With transition-state theory on rev-vdW-DF2//r2SCAN+rVV10, we obtain for the reaction GeCl2(g) + H* → GeHCl2* (insertion in a surface bond) at a surface Si atom on H-covered Si(110) (1.25 nm² cell) (remark: not checked against measurements) a lg(r/s⁻¹) per free surface site, gas → TS, 1 Torr, 400 °C of -5.6, a lg(r/s⁻¹) per free surface site, gas → TS, 1 Torr, 600 °C of -3.9, a lg(r/s⁻¹) per free surface site, gas → TS, 1 Torr, 800 °C of -2.8, a lg(r/s⁻¹) per free surface site, gas → TS, 1 Torr, 1000 °C of -2.0, a log10 of the rate constant in s⁻¹ from the adsorbed state at 400 °C of 2.4 and a log10 of the rate constant in s⁻¹ from the adsorbed state at 600 °C of 4.7.